a collision-limit estimate on ωB97M-V//PBE0-D3(BJ) run on gas-phase reaction LaCl2(OiPr) → LaCl2 + OiPr (remark: not checked against measurements) finished: log10 of an upper bound on the high-pressure rate constant in s⁻¹ at 200 °C = -37.0, log10 of an upper bound on the high-pressure rate constant in s⁻¹ at 300 °C = -27.3, log10 of an upper bound on the high-pressure rate constant in s⁻¹ at 400 °C = -20.5
a collision-limit estimate on ωB97M-V//PBE0-D3(BJ) run on gas-phase reaction LaEt3 → LaEt2 + Et (remark: not checked against measurements) finished: log10 of an upper bound on the high-pressure rate constant in s⁻¹ at 200 °C = -9.9, log10 of an upper bound on the high-pressure rate constant in s⁻¹ at 300 °C = -4.7, log10 of an upper bound on the high-pressure rate constant in s⁻¹ at 400 °C = -1.0
a collision-limit estimate on CCSD(T)//PBE0-D3(BJ) run on the gas-phase reaction [ZnCl(OiPr)]2 → 2 ZnCl(OiPr) (remark: not checked against measurements) finished: log10 of an upper bound on the high-pressure rate constant in s⁻¹ at 200 °C = -4.1, log10 of an upper bound on the high-pressure rate constant in s⁻¹ at 300 °C = 0.0, log10 of an upper bound on the high-pressure rate constant in s⁻¹ at 400 °C = 2.8
a collision-limit estimate on r2SCAN-D4//PBE0-D3(BJ) run on the gas-phase reaction MoF6 → MoF5 + F (remark: not checked against measurements) finished: log10 of an upper bound on the high-pressure rate constant in s⁻¹ at 200 °C = -26.0, log10 of an upper bound on the high-pressure rate constant in s⁻¹ at 300 °C = -18.2, log10 of an upper bound on the high-pressure rate constant in s⁻¹ at 400 °C = -12.7